Formula & Space group & System & Theory & Unit-cell edge length a [Å] & c-axis lattice parameter [Å] & ρ_calc [g/cc] & Mean nearest-neighbour (NN) spacing [Å] & Mean bond length between the Ge site and its 3 nearest neighbours [Å] \\
\hline
GeAl2SiO6 & No. 187 & at 3 gigapascals & DFT (PBE) & 3.166 & 12.07 & 3.973 & 1.868 & 1.828 \\